Pb replacing Sn in V<sub>3</sub>Sn (P4/mmm) (substitution level 1/8) was studied in LDA (remark: doubtful: it includes the strain energy of another functional's geometry), where its ΔE<sub>sub</sub> equals 0.98 eV.
Within r2SCAN+D3(BJ), Te substituting for Se in CsHSe (R3m) (1 in 16) is found to have a ΔE<sub>sub</sub> of 0.58 eV.
Bi replacing Hg in Ag<sub>2</sub>HgSnSe<sub>2</sub>Te<sub>2</sub> (Fmm2) (substitution level 1/4) was studied in mBEEF (remark: doubtful: it includes the strain energy of another functional's geometry), where its ΔE<sub>sub</sub> equals 0.61 eV.
Ag substituting for Cu (site 1 of 4) in Cu10Sn3 (P63/m) (1 in 20) was studied in GGA-PBEsol, where its ΔE<sub>sub</sub> equals 0.08 eV.
Au substituting for Cu (next to 2 Al, 8 Cu and 2 Ni) in NiCu6Al (P4/mmm) (1 in 24) was studied in GGA-PBEsol, where its ΔE<sub>sub</sub> equals -0.01 eV.
Pb replacing Lu (7-fold site) in Lu<sub>3</sub>TaO<sub>7</sub> (C222<sub>1</sub>) (substitution level 1/12) was studied in GGA-PBEsol, where its ΔE<sub>sub</sub> equals 7.26 eV.
Within GGA-PBEsol, Cd substituting for Au (4-fold site) in BaAu2GaAl (Cmme) (1 in 12) is found to have a ΔE<sub>sub</sub> of 0.87 eV.
Within PET-OMat-S (machine-learned potential), Sc replacing Ti in TiTa<sub>2</sub>Nb<sub>5</sub>C<sub>4</sub> (P3m1) (substitution level 1/4) is found to have a ΔE<sub>sub</sub> of 0.63 eV.
Within r2SCAN+D3(BJ), Te replacing S (next to 1 Ca and 3 Mo) in Chevrel phase CaMo<sub>6</sub>S<sub>8</sub> (substitution level 1/16) is found to have a ΔE<sub>sub</sub> of 1.88 eV.
In replacing Sr in rock-salt strontia (Fm-3m) (substitution level 1/16) was studied in AM05 (remark: doubtful: it includes the strain energy of another functional's geometry), where its ΔE<sub>sub</sub> equals 4.22 eV.
Within GGA-PBEsol, Al replacing Mg in CaMgCu (Pbcm) (substitution level 1/8) is found to have a ΔE<sub>sub</sub> of -0.47 eV.
Br replacing I (site 2 of 2) in a sheet of Bi<sub>2</sub>SSeI<sub>2</sub> (substitution level 1/12) was studied in GGA-PBEsol, where its ΔE<sub>sub</sub> equals -0.27 eV.
Rh substituting for Ag in L12 Pt3Ag (Pm-3m) (1 in 8) was studied in r2SCAN+SOC, where its ΔE<sub>sub</sub> equals -0.31 eV.
Within HSE, C replacing N (next to 1 Hf and 5 Ti) in HfZr<sub>2</sub>Ti<sub>5</sub>N<sub>4</sub> (Pmm2) (substitution level 1/12) is found to have a ΔE<sub>sub</sub> of 1.69 eV.
Within MS0, Au replacing Zn in orthorhombic zinc germanium nitride (Pna2<sub>1</sub>) (substitution level 1/8) (remark: doubtful: it includes the strain energy of another functional's geometry) is found to have a ΔE<sub>sub</sub> of 4.18 eV.
Within GGA-PBEsol, Fe replacing Zn (site 1 of 8) in zinc(II) sulfide (P3m1) (substitution level 1/24) is found to have a ΔE<sub>sub</sub> of 1.59 eV.